r2SCAN gives BaSrAuGe2Si in Fmmm a λ at the reflectance dip of 420 nm and a reflectance at the dip of 39 %.
r2SCAN predicts that Ni6CuAl5 in Immm has a λ at the reflectance dip of 450 nm and a reflectance at the dip of 36 %.
r2SCAN predicts that Ti6ZnTe2 in P-62m has a λ at the reflectance dip of 510 nm and a reflectance at the dip of 49 %.
r2SCAN+rVV10 predicts that Zn2GaTe4 in I-42m has a λ at the reflectance dip of 410 nm and a reflectance at the dip of 26 %.
r2SCAN gives ScMg3Ag in C2/m a λ at the reflectance dip of 460 nm and a reflectance at the dip of 59 %.
r2SCAN gives Ca2CoPdN in P4/mmm a λ at the reflectance dip of 530 nm and a reflectance at the dip of 44 %.
r2SCAN+rVV10 predicts that CsCuZrTeS2 in Cmcm has a λ at the reflectance dip of 570 nm and a reflectance at the dip of 31 %.
r2SCAN predicts that YIrGa3 in P21/m has a λ at the reflectance dip of 600 nm and a reflectance at the dip of 49 %.
r2SCAN gives TiPdCu in I4mm a λ at the reflectance dip of 530 nm and a reflectance at the dip of 43 %.
r2SCAN predicts that BaPtZn2 in Cmcm has a λ at the reflectance dip of 390 nm and a reflectance at the dip of 42 %.
r2SCAN gives Sr3Ag2In in P4/mmm a λ at the reflectance dip of 650 nm and a reflectance at the dip of 44 %.
r2SCAN predicts that ScRh2B3 in Cmcm has a λ at the reflectance dip of 450 nm and a reflectance at the dip of 45 %.